DFT results

According to r²SCAN, the Σ77 (8-23)[11-2] symmetric tilt grain boundary in fcc Cu (remark: not checked against measurements) has a work of separation into two free surfaces of 2.96 J m-2.

According to binary-encounter-Bethe (BEB) theory on Hartree-Fock orbitals with an ωB97M-V threshold, gaseous NiPr (name: isopropylnitrene) has a peak total electron-impact ionisation cross-section of 9.41 Å².